Calculations on a neutral iodine-on-bismuth antisite defect in tetragonal YbBi₂O₄I (P4/mmm) (supercell size: 32 atoms, reference: pure elements) with r2SCAN+SOC (remark: doubtful: it includes the strain energy of another functional's geometry) yield a defect formation enthalpy ΔH_f of 3.2 eV. With GGA-PBEsol, we obtain for a neutral silicon vacancy in tetragonal ScHf₅Si₄ (P4/m) (periodic cell with 40 atoms) a density of states within about 0.4 eV of the Fermi energy of 0.761 states/eV per atom.